compound	symmetry	system	theory	remark	calculated energy band gap [eV]	lab value
tetragonal Cu₂GaBSe₄	I4̄, no. 82	-	Hartree-Fock	doubtful: it relaxed to a cell whose proportions differ from the given one's by over 8%	8.75	-
cubic SrMgLa₂	Fm3̄m, no. 225	-	optB88-vdW	-	0.00	-
MgBeCd4Se2Te4	C2	+2% uniaxial strain along [010], other dimensions held	PBE0	-	2.29	-
rhombohedral PtAgCu₃	R3m, no. 160	-	vdW-DF-C09	-	0.00	-
Rb2SrSnS4	I-42m	on the lattice of K2SrSnS4	HSE06	-	3.48	-
KAgZrF6	P312	-	HSE12+SOC	-	5.96	-
hexagonal YScAl₆	P6̄m2, no. 187	-	HSE06	-	0.00	-
cubic Pd₇Au	Fm3̄m, no. 225	-	HSE06	-	0.00	-
monoclinic Ti₂Al₃Ag₃	Pm, no. 6	-	HSE06	-	0.00	-
rhombohedral Ag₂PbSnCl₆	R3, no. 146	-	WC	-	2.69	-
monoclinic KAgO₂	C2/c, no. 15	-	r2SCANh	-	2.45	-
cubic RuNi₃Si₈	Pm3̄m, no. 221	ε_biax = +0.8% in the (001) plane	WC	-	0.00	-
trigonal GaAl₂P₂As	P3m1, no. 156	at 1 GPa	PBE0-1/3	-	3.26	-
zinc-blende ZnO	-	(110)-plane biaxial strain: +1.6%, cell clamped out of plane	LDA	-	0.55	unstrained ZnO (zinc blende, F-43m): band gap 3.27 eV
trigonal MoSi₃C₄	P3m1, no. 156	-	PBEsol	-	0.00	-
alpha-GeTe	R3m	-	PBEsol	-	0.39	optical gap 0.8 eV (crystalline, approximate absorption edge, probably Burstein-shifted above the true gap)
orthorhombic V₃Cr₂W₇	Immm, no. 71	ε_biax = +3.6% in the (100) plane	r2SCAN+SOC	-	0.00	-
orthorhombic Mo₅Ru₃	Cmmm, no. 65	-	HSE06	-	0.00	-
orthorhombic HfTi₂N₂	Immm, no. 71	at 5 GPa	HSE06	-	0.00	-
triclinic SbP₃O₄F₄	P1, no. 1	-	HSE06+D3(BJ)	-	4.62	-
orthorhombic ordered Mg₀.₂₅Hg₀.₇₅O	Cmcm, no. 63	-	DD-RSH-CAM	-	1.88	-
tetragonal BaScO₂F	P4/mmm, no. 123	-	PBEsol	-	3.13	-
AlSb	F-43m	-	AM05	-	1.23	band gap 1.65 eV (zincblende)
orthorhombic RbKAu₂SeS	Amm2, no. 38	ε_biax = +1% in the (001) plane	SCAN+rVV10	-	2.17	-
Hf2ZrSeS5	Cm	-	GW (G0W0 from r2SCAN)	-	1.72	-
rhombohedral Na₂LiAg₃C₆	R32, no. 155	+2.25% strain along [112̄0], no Poisson relaxation	HSE06	-	3.13	-
triclinic TaRuNiCu	P1̄, no. 2	-	HSE12s	-	0.00	-
rhombohedral K₂Na₂HgAs₂	R3̄m, no. 166	-	GW (G0W0 from HSE06)	-	1.82	-
monoclinic SrMg₃SnN₄	Cm, no. 8	-	r2SCAN	-	1.39	-
hexagonal InP	P6̄m2, no. 187	-	TPSS	-	0.00	InP (zincblende, F-43m): band gap 1.42 eV (0 K)
trigonal TiO₂	P3₂21, no. 154	-	AM05	-	3.42	TiO2 (phase not stated): band gap 3.1 eV (298 K)
monoclinic La₄N₂O₃	C2/m, no. 12	-	DSH+SOC	-	3.21	-